Computed values

NbVCo in Amm2, No. 38 by DFT-r2SCAN => ΔHf -0.11 eV per atom
Na₂Sn₂O₃ in I2₁3, No. 199 by r2SCAN+rVV10 => ΔHf -1.56 eV per atom
YZr₅N₆ in P3̄m1, No. 164 by DFT-r2SCAN => ΔHf -1.95 eV per atom
Hf₂GaSi in P2₁/m, No. 11 by DFT-r2SCAN => ΔHf -0.76 eV per atom
Tb₂TeS in R3m, No. 160 by DFT-r2SCAN => ΔHf -1.96 eV per atom
BaCaF₄ in Cmc2₁, No. 36 by DFT-r2SCAN => ΔHf -4.14 eV per atom
La2C2Te in C2/c by DFT-r2SCAN => ΔHf -0.99 eV per atom
TiMoN₂ in P4/mmm, No. 123 by DFT-r2SCAN => ΔHf -1.05 eV per atom
Y₃Fe₄Al₂ in P1̄, No. 2 by DFT-r2SCAN => ΔHf -0.17 eV per atom
LiTiVO4 in Imma by r2SCAN+U => ΔHf -2.84 eV per atom
Cu₂Te₃ in C2/m, No. 12 by vdW-DF-cx => ΔHf 0.00 eV per atom
MoP₃O₉ in Cc, No. 9 by r2SCAN+U => ΔHf -2.37 eV per atom
Zr₂Ti₂C₃ in C2/m, No. 12 by DFT-r2SCAN => ΔHf -0.93 eV per atom
inverse spinel Mg₂SnO₄ in Imma, No. 74 by DFT-r2SCAN => ΔHf -2.50 eV per atom
KLiZrSe₃ in Cmcm, No. 63 by DFT-HSE06 => ΔHf -1.51 eV per atom
CuZn₂AlS₄ in I4̄, No. 82 by DFT-r2SCAN => ΔHf -0.97 eV per atom